Computed values

compound; space group; system; method; result
Ti3SeS2(010); Cm, No. 8; 8.2 Å slab; DFT (PBEsol); density of states within about 0.2 eV of the Fermi level 0.837 states/eV per atom
beta-iron monoboride(010); -; 7.4 Å slab; DFT (PBE); "density of states within about 0.2 eV of the Fermi level 0.917 states/eV per atom; spin polarisation near the Fermi level -51.95 %; largest spin moment on one atom 1.598 μB"